| compound | system | functional | remark | result |
|---|---|---|---|---|
| OH-terminated amorphous SiO₂ (4.1 OH nm⁻²) | band of the O-H stretch of weakly hydrogen-bonded OH bonded to Si (one mode per cell), 1.5 nm² surface cell | r2SCAN+rVV10 | one small patch, and a learned potential made the glass | ⟨d⟩ of the stretching bonds 0.966 Å; Cartesian force constant of the bonded pair projected onto the bond axis 48.0 eV/Å²; d(H···O) 2.37 Å |
| Si(001)-(2×1) slab with the remaining surface sites passivated by hydrogen | band of the symmetric C-H stretch of CH3 bonded to Ge (one mode per cell) at the reacting site after the step SiH3CH3(g) → SiH3* + CH3* (at neighbouring atoms of two dimers in one row (bare Ge and bare Ge)), 2.4 nm² surface cell | r2SCAN+rVV10 | the product may have lower forms | ⟨d⟩ of the stretching bonds 1.091 Å; Cartesian force constant of the bonded pair projected onto the bond axis 31.0 eV/Å² |
| β-Si₃N₄(0001) with 6.0 NH₂/nm² and 6.0 NH/nm² | band of the Mo-N stretch of N bonded to Mo and Si (mixed with the twist of NH2 bonded to two Si; Si-N stretch of N bonded to Mo and Si; one mode per cell) at the reacting site before the step N-MoF5* + NH3 → N-MoF4(NH2)* + HF (earlier: MoF6 binds at N-H and loses F as HF; one surface proton had also moved), 1.5 nm² surface cell | DFT-PBEsol | - | ⟨d⟩ of the stretching bonds 1.784 Å |